Formula  Case  Functional  Distance of the tungsten atom from its nominal lattice position [angstrom]
zinc-blende BP  W at the B position, net charge -1 e  r²SCAN  0.00
wurtzite AlN  W at the Al position, q = +1, spin state 2S = 2  r²SCAN  0.19